{"formula": "cubic Ba2ZnPb", "sg": "Fm-3m", "xc": "HSE", "formation energy per atom [eV atom⁻¹]": -0.49}
{"formula": "trigonal Al3N2As", "sg": "P3m1", "xc": "r²SCAN", "formation energy per atom [eV atom⁻¹]": -0.86}